Computed values

* CoRuZnGa (I-4m2): r2SCAN meta-GGA Re ε_r at 633 nm wavelength -5.6, ε_2 at 633 nm 19
* LaCdSnH (P4/nmm): r2SCAN meta-GGA small-sphere absorption in water over the 400–700 nm range 11 μm²/μm³, small-sphere absorption in water over the 700–1350 nm range 3.6 μm²/μm³
* NbVCo2Ge2 (Pm): r2SCAN meta-GGA mean atomic volume 14 A^3/atom
* HfRu3Al2 (P4/mmm): r2SCAN meta-GGA wavelength at the reflectance minimum 690 nm, reflectance at the dip 35 %